First-principles data

| crystal | space group | theory | result | measured |
|---|---|---|---|---|
| AlLa2KSe5 | I4/mcm, #140 | r2SCANh | calculated Eg^dir 1.63 eV; calculated energy gap including spin-orbit interaction 1.63 eV; density 4.94 g cm⁻³; decomposition energy ΔEd (compound minus competing phases) 51 meV/atom | - |
| GaSiTe | P-3m1 | HSE06 hybrid DFT | calculated Eg^dir 1.39 eV; calculated energy gap including spin-orbit interaction 1.02 eV | - |
| TlY2BiO7 | C2 | HSE06 hybrid DFT | calculated Eg^dir 2.34 eV | - |
| AuNa2B5O9 | P2_12_12_1, #19 | HSE06 hybrid DFT | calculated Eg^dir 4.80 eV | - |
| Cu2Ga4(NH3)2Se7 | Imm2 | HSE06 hybrid DFT | calculated Eg^dir 0.10 eV | - |
| InLa3O6 | Cmc2_1, #36 | r2SCAN meta-GGA | calculated Eg^dir 3.39 eV | - |
| CdP2O6N2H6 | P-3 | HSE06 hybrid DFT | calculated Eg^dir 6.04 eV | - |
| Sc7O6N3 | P-31m, #162 | HSE06 hybrid DFT | calculated Eg^dir 3.68 eV | - |
| Sr4LiB3N6 | Im-3m, #229 | HSE06 hybrid DFT | calculated Eg^dir 4.23 eV | - |
| CaCsIBr2 | I4/mcm, #140 | r2SCAN0 | calculated Eg^dir 6.56 eV; density 3.87 g cm⁻³; decomposition energy ΔEd (compound minus competing phases) 8 meV/atom | - |
| K2Zn3O4 | C2/c | HSE06 hybrid DFT | calculated Eg^dir 3.12 eV | - |
| BiK2S2 | P2_1/c, #14 | HSE06 hybrid DFT | calculated Eg^dir 2.24 eV | - |
| magnesium selenide | P6_3/mmc, #194 | HSE06 hybrid DFT | calculated Eg^dir 3.48 eV | MgSe (zincblende, F-43m): band gap 4.0 eV |
| VAlO3 | R-3, #148 | HSE06 hybrid DFT | calculated Eg^dir 3.20 eV; density 4.51 g cm⁻³ | - |
| MgHf(BO3)2 | R-3 | HSE06 hybrid DFT | calculated Eg^dir 6.95 eV | - |
| AlGaBeLi2S5 | C2, #5 | HSE06 hybrid DFT | calculated Eg^dir 4.36 eV | - |